Simulation summary

At the harmonic transition-state theory on r²SCAN+rVV10//rev-vdW-DF2 level, dissociation of adsorbed Ru(CH2C(CH)CH2)(CO)3 into adsorbed Ru(CO)3 and adsorbed CH2C(CH)CH2 on Ru(0001) (remark: the same calculation in rev-vdW-DF2 missed its lab check on barriers; only an estimate, as no saddle converged) shows a log10 of the backward rate constant in site⁻¹ s⁻¹ at 300 °C and unit coverages of 7.7. According to harmonic transition-state theory on rev-vdW-DF2, the reaction MoO2Br2* → MoO2Br* + Br* on Si-terminated tetragonal MoSi2(112) (remark: this method missed its lab check on barriers; the surface itself rearranges) has a log10 of the backward rate constant in site⁻¹ s⁻¹ at 300 °C and unit coverages of 1.9. According to harmonic transition-state theory on RPBE//rev-vdW-DF2, the reaction Ir(MeCp)(chd)* → Ir(chd)* + (MeCp)* on Ir(111) (chd: 1,3-cyclohexadiene) (remark: the path may rise further; only an estimate, as no saddle converged) has a log10 of the backward rate constant in site⁻¹ s⁻¹ at 300 °C and unit coverages of -15.3 and a log10 of the reactive sticking probability at 300 °C of -19.1. According to harmonic transition-state theory on rev-vdW-DF2, surface decomposition of TaBr4* to TaBr3* + Br* on the Si termination of TaSi2(10-12) (remark: this method missed its lab check on barriers; the surface itself rearranges) has a log10 of the backward rate constant in site⁻¹ s⁻¹ at 300 °C and unit coverages of 7.3. According to harmonic transition-state theory on r²SCAN+rVV10//rev-vdW-DF2, the reaction SiI2OCH3* → SiIOCH3* + I* on Si-terminated NbSi2(10-12) (remark: the same calculation in rev-vdW-DF2 missed its lab check on barriers; the surface itself rearranges) has a log10 of the backward rate constant in site⁻¹ s⁻¹ at 300 °C and unit coverages of 7.7. According to harmonic transition-state theory on RPBE//rev-vdW-DF2, Mo(C6H6)(CO)(ads) → Mo(C6H6)(ads) + CO(ads) on O-covered Mo(110), initial O coverage 8.0 atoms nm⁻² (1.12 nm² cell) (remark: the barrier may be too high, as the path starts above the reactants' lowest state; the layer rearranges into a higher form than its reference, and a lower one may exist) has a log10 of the backward rate constant in site⁻¹ s⁻¹ at 300 °C and unit coverages of 5.3. According to harmonic transition-state theory on RPBE//rev-vdW-DF2, the reaction HF* + O* → OH* + F* on Co(0001) has a log10 of the backward rate constant in site⁻¹ s⁻¹ at 300 °C and unit coverages of 10.2. At the harmonic transition-state theory on optB88-vdW//rev-vdW-DF2 level, the surface reaction BC(ads) → B(ads) + C(ads) on CoSi2(111) with Si termination (remark: the same calculation in rev-vdW-DF2 missed its lab check on barriers; the surface itself rearranges) shows a log10 of the backward rate constant in site⁻¹ s⁻¹ at 300 °C and unit coverages of 8.6. According to harmonic transition-state theory on optB88-vdW//rev-vdW-DF2, the reaction Al(CH3)* + H* → Al* + CH4* on Al-terminated RuAl(100) (remark: the same calculation in rev-vdW-DF2 missed its lab check on barriers) has a log10 of the backward rate constant in site⁻¹ s⁻¹ at 300 °C and unit coverages of -3.3. At the harmonic transition-state theory on rev-vdW-DF2 level, the reaction CHNC(CH3)NC* → CH3C(N)NC* + CH* on Al/Co-terminated CoAl(110) (remark: this method missed its lab check on barriers; the program warned about an electronic state) shows a log10 of the backward rate constant in site⁻¹ s⁻¹ at 300 °C and unit coverages of -1.3. At the harmonic transition-state theory on r²SCAN+rVV10//rev-vdW-DF2 level, the surface reaction Ta(NH)Cl4(a) → Ta(NH)Cl3(a) + Cl(a) on the N termination of ε-TaN(10-11) (remark: the same calculation in rev-vdW-DF2 missed its lab check on barriers; the path may not begin at the reactant's pose) shows a log10 of the backward rate constant in site⁻¹ s⁻¹ at 300 °C and unit coverages of 0.3. At the harmonic transition-state theory on RPBE//rev-vdW-DF2 level, the surface reaction C2H6(a) → C2H5(a) + H(a) on the Si termination of TiSi(210) (unit cell axes b < c < a) shows a log10 of the backward rate constant in site⁻¹ s⁻¹ at 300 °C and unit coverages of 8.2 and a log10 of the reactive sticking probability at 300 °C of -14.5.